Simulation summary

densified glassy SiO2, one CO molecule, energetically preferred site in one glass model, centered 2.85 Å from the nearest atom of the unperturbed network, closest approach C–O at 2.77 Å, guest at rest
functional: r2SCAN+rVV10
remark: the glass is a bond-switching model
net Bader charge on the molecule: -0.01 e
molecular bond distance d_mol: 1.139 Å
Δr_max of the host atoms: 0.06 Å
energy cost of deforming the glass: 0.01 eV

methylated silica glass (SiCOH) with three Si atoms for every two methyl groups (simulation cell Si27C18O45H54), one HF molecule, saddle-point configuration at one amorphous cell's bottleneck, nearest atom 1.49 Å from the bottleneck center in the gas-free matrix, minimum penetrant–matrix distance H–O 1.56 Å
functional: r2SCAN+rVV10
remark: the glass is a bond-switching model; what the saddle joins is unconfirmed; a lower path may be missing; the top is approximate, as no saddle converged
net Bader charge on the molecule: -0.05 e
molecular bond distance d_mol: 0.964 Å
Δr_max of the host atoms: 1.06 Å
energy cost of deforming the glass: 0.34 eV